We ran DFT-HSE06 on SiCH₄Br in Pbca, orthorhombic and found that its net magnetic moment μ is 0.00 Bohr magnetons per atom.

When La₅Si₃ in P6₃/mcm, hexagonal is calculated with DFT-r2SCAN, the net magnetic moment μ is 0.30 Bohr magnetons per atom.

We ran DFT-r2SCAN on Hf₂Ta₂NbC₅ in R3m, rhombohedral and found that its net magnetic moment μ is 0.00 Bohr magnetons per atom.

When Fe6Ga2Al in C2/m is calculated with DFT-r2SCAN, the net magnetic moment μ is 1.68 Bohr magnetons per atom.

When RbCeTe₂ in R3̄m, rhombohedral is calculated with DFT-PBEsol (remark: the magnetic order is undecided), the net magnetic moment μ is 0.25 Bohr magnetons per atom.

We ran DFT-r2SCAN on KLi₂Cu₃As₂ in R3̄m, rhombohedral and found that its net magnetic moment μ is 0.00 Bohr magnetons per atom.

When BiGa₇Al₂₄N₃₂ in Cm, monoclinic is calculated with r2SCANh, the net magnetic moment μ is 0.00 Bohr magnetons per atom.

When Gd2NiRu3 in P63/mmc is calculated with DFT-r2SCAN, the net magnetic moment μ is 2.27 Bohr magnetons per atom.

When LiTlTe in P4/nmm, tetragonal is calculated with r2SCAN+rVV10, the net magnetic moment μ is 0.00 Bohr magnetons per atom.

When CaAgPO₄ in Cmcm, orthorhombic is calculated with DFT-r2SCAN, the net magnetic moment μ is 0.00 Bohr magnetons per atom.

When TiNiGa in P6̄2m, hexagonal is calculated with DFT-r2SCAN (remark: the magnetic order is undecided), the net magnetic moment μ is 0.12 Bohr magnetons per atom.

When OsAl3 in P42/mnm is calculated with r2SCAN+rVV10, the net magnetic moment μ is 0.00 Bohr magnetons per atom.

When Cu₇Zn₅ in P1̄, triclinic is calculated with DFT-r2SCAN, the net magnetic moment μ is 0.00 Bohr magnetons per atom.

We ran DFT-r2SCAN on CsCl-type YIr (remark: the magnetic order is undecided) and found that its net magnetic moment μ is 0.00 Bohr magnetons per atom.

When Ag₂SnCl₆ in R3̄, rhombohedral is calculated with r2SCAN+rVV10, the net magnetic moment μ is 0.00 Bohr magnetons per atom.

We ran DFT-r2SCAN on La₁₂Y₁₁ScO₂₄(O₂)₁₂ in Cm, monoclinic and found that its net magnetic moment μ is 0.00 Bohr magnetons per atom.